First-principles data

adsorbate-free β-Si3N4(0001), surface N atom (bonded to H and 2 Si; 0.3 Å below the adsorbate-free surface's top heavy atom) beside reacted MeOH (split into CH3O (on Si) and H (on N)), adsorbed at an areal density of 0.67/nm²
functional: r2SCAN ΔSCF on r2SCAN+rVV10 geometries
remark: its lab check passed, but had no case like this; the surface is metastable, as it has a lower form; other products may be lower
core-level N 1s binding energy (from the vacuum level of the adsorbate-free surface, calibrated to one measured line): 403.42 eV
core-level N 1s binding-energy shift (relative to the substrate's own line): 0.78 eV
initial-state part of the N 1s shift (relative to the substrate's own line): 0.19 eV
final-state (screening) part of the N 1s shift (relative to the substrate's own line): 0.59 eV